Cl(O) in ScInO₃ (space group R3̄) was studied in hybrid DFT (HSE06) (remark: further charges may be stable), where its transition level (-1/+1) above Ev equals 4.82 eV and its transition level (-1/+1) below Ec equals 0.05 eV.